1. RhPtPd6 [P4/mmm], neutral Rh vacancy, 32-atom cell: hybrid DFT (HSE06) electronic DOS in a window of about ±0.4 eV centered on the Fermi energy 1.194 states/eV per atom
2. (100) CdHg2S3 surface [#119], 8.3-Å-thick slab: hybrid DFT (HSE06) calculated bandgap 1.8 eV
3. SrAlSi2 [#164], tin on the aluminum site, 5.56% Sn doping: DFT (PBEsol) electronic DOS in a window of about ±0.4 eV centered on the Fermi energy 0.236 states/eV per atom
4. LaAsP [P21/c]: DFT (PBEsol) enthalpy of formation -1.1 eV atom⁻¹
5. Hf3S2Se3Te [#8]: vdW-DF3-opt1 (remark: doubtful: it includes the strain energy of another functional's geometry) enthalpy of formation -1.4 eV atom⁻¹
6. SrCaPt6Ga4 [P6/mmm]: DFT (PBEsol) atomic volume 18 Å^3/atom
7. Be3SeS2 [C2/m]: rev-vdW-DF2 hole effective mass (harmonic mean over directions) 0.778 m_e, Voigt–Reuss–Hill shear modulus 21.67 GPa, E_Hill 54.97 GPa, maximum zone-centre phonon frequency ω_max of the modelled cell 603.1 cm^-1, ΔH_mix relative to BeSe (P-3m1) and BeS (P-3m1) 3.219 meV atom⁻¹, ν (Hill average) 0.268
8. ZrSeS [#74]: TASK calculated bandgap 0.8 eV; vs measured: ZrSeS (P-3m1): band gap 1.46 eV (single crystal, n-type, approximate)
9. (11-20) MnHgSe2 surface [#166], 10.0-Å-thick slab: DFT (r2SCAN) E_surf 0.4 J m-2
10. (110) Ti4AuZn surface [#123], 8.5-Å-thick slab: hybrid DFT (HSE06) electronic DOS in a window of about ±0.2 eV centered on the Fermi energy 0.785 states/eV per atom
11. TiAu3Zn3 [#148]: DFT (r2SCAN) calculated bandgap 0.0 eV
12. Ba3In2O4S2 [#139]: optPBE-vdW CBM effective mass 0.20 m_e